First-principles data

HSE06 run on Ba-Ti-Bi compound BaTiBi3 (P63/mmc, no. 194), strontium replacing barium, 1 in 6 (remark: doubtful: it includes the strain energy of another functional's geometry) finished: substitution energy = 0.56 eV
HSE06 run on Sr-In-Ga compound Sr5InGa5 (P-6m2, no. 187), neutral gallium vacancy (4-fold site), 33-atom cell, from the pure elements (remark: doubtful: it includes the strain energy of another functional's geometry) finished: formation energy = 1.32 eV
PBEsol+D3(BJ) run on cadmium mercury sulfide CdHg5S6 (P1, no. 1), neutral mercury vacancy (site 3 of 3), 24-atom cell, from the pure elements (remark: doubtful: it includes the strain energy of another functional's geometry) finished: formation energy = 2.61 eV
GAM run on Ga4Al3P3Sb4 (R3m) finished: formation energy = 0.05 eV/atom
HSE06 run on yttrium zirconium arsenide YZrAs (I4/mmm, no. 139), (100) surface plane, 8.1 Å film finished: density of states within about 0.2 eV of the Fermi level = 0.680 states/eV per atom
LDA run on (100) Y3GeTe2 surface (Immm, no. 71), 8.4 Å film (remark: doubtful: it includes the strain energy of another functional's geometry) finished: surface energy = 1.19 J/m2
HSE06 run on Rb2CdNiF6 (Fm-3m) (remark: not the ground state) finished: volume = 15.5 Å³/atom
HSE06 run on Ba3GeO5 (P-43m, no. 215), cesium replacing barium, 1 in 12 (remark: doubtful: it includes the strain energy of another functional's geometry) finished: substitution energy = 3.97 eV
r2SCAN run on Ta2La2O5Se2 (I4/mmm, no. 139), neutral tantalum vacancy, 33-atom cell finished: mean outward shift of the defect site's first shell of neighbours = 0.220 Å, largest shift of a host atom = 0.317 Å
SOGGA run on Sn2Zn2PSb3 (C2, no. 5), gallium replacing zinc, 1 in 8 (remark: doubtful: it includes the strain energy of another functional's geometry) finished: substitution energy = 0.20 eV
PBEsol run on strontium platinum aluminum germanide Sr2Pt4AlGe3 (P-4m2, no. 115) finished: density of states within about 0.4 eV of the Fermi level = 0.533 states/eV per atom
r2SCAN run on Ir-In compound Ir2In3 (P-3m1, no. 164), (0001) surface plane, 11.0 Å film finished: surface energy = 1.12 J/m2
PET-OMat-S (machine-learned potential) run on Ru-Ir compound RuIr3 (P4/mmm, no. 123), (110) surface plane, 5.7 Å film finished: surface energy = 3.05 J/m2
MS-PBEl run on W-Cr compound W2Cr (Cmcm, no. 63), (001) surface plane, 10.9 Å film (remark: doubtful: it includes the strain energy of another functional's geometry) finished: surface energy = 3.44 J/m2
vdW-DF3-opt2 run on Hf-Zn compound Hf6Zn7 (R-3m, no. 166) (remark: doubtful: it includes the strain energy of another functional's geometry) finished: formation energy = -0.22 eV/atom
HSE06 run on palladium gold antimonide Pd6AuSb2 (C2/m, no. 12), (010) surface plane, 4.1 Å film finished: work function = 4.84 eV
HSE06 run on Ti-Nb-In compound Ti2Nb2In (C2/m, no. 12), (110) surface plane, 12.7 Å film finished: calculated band gap = 0.00 eV
rev-vdW-DF2 run on NbNiTe5 (Cmcm), sheet, 1 layer finished: work function = 4.80 eV
PBEsol run on Nb-Al compound Nb5Al (Cmmm, no. 65), (010) surface plane, 13.6 Å film finished: density of states within about 0.2 eV of the Fermi level = 1.030 states/eV per atom
r2SCAN run on La4Y4Bi3Sb (I4mm) finished: formation energy = -0.91 eV/atom
r²SCAN+rVV10 run on Nb7C3N4 (P-6m2, no. 187), phosphorus replacing nitrogen (site 2 of 2), 25% P finished: density of states within about 0.4 eV of the Fermi level = 0.476 states/eV per atom
HSE06 run on Sr-Zn-Ga-Sn compound SrZnGa2Sn (Imm2, no. 44), (100) surface plane, 4.5 Å film (remark: doubtful) finished: density of states within about 0.2 eV of the Fermi level = 0.416 states/eV per atom
r2SCAN run on Ba2CaMoO6 (C2/m), (010) surface, 5.9 Å film (remark: doubtful) finished: calculated smallest direct gap = 3.077 eV
HSE12 run on Al2Ga4BiScN8 (Pm, no. 6) finished: calculated band gap = 1.36 eV
HSE06 run on Ni2SnSb (Pbcm), (100) surface, 7.9 Å film finished: work function = 4.61 eV
r2SCAN run on barium lanthanum hafnium oxide Ba2LaHfO6 (C2/m, no. 12), zirconium replacing hafnium, 1 in 4 finished: substitution energy = 0.28 eV
rev-vdW-DF2 run on Sr2PtH6 (Cmce), (110) surface, 5.1 Å film finished: electron affinity = 2.25 eV
HSE06 run on SrTa2O6 (Pnma), Ca substituting for Sr, 1 in 4 finished: lattice constant a = 11.07 Å, lattice constant b = 7.604 Å, lattice constant c = 5.566 Å, mean distance from the doped site to its 8 nearest neighbours = 2.541 Å, change in volume per atom = -1.314 %
PBEsol run on Zn3MgS2Te2 (P3m1, no. 156), neutral tellurium vacancy (site 1 of 4), 48-atom cell finished: calculated gap between filled and empty levels = 0.045 eV
PBEsol run on hafnium palladium arsenide Hf6PdAs2 (P31m, no. 157), tantalum replacing hafnium (4-fold site), 1 in 18 finished: density of states within about 0.4 eV of the Fermi level = 0.613 states/eV per atom
LDA run on Mg-Cu-Zn compound MgCu2Zn10 (P-1, no. 2) finished: density of states within about 0.4 eV of the Fermi level = 0.267 states/eV per atom
PBEsol run on Pd-Ag-Ga compound Pd2AgGa (P4/mmm, no. 123), (110) surface plane, 4.1 Å film finished: work function = 4.50 eV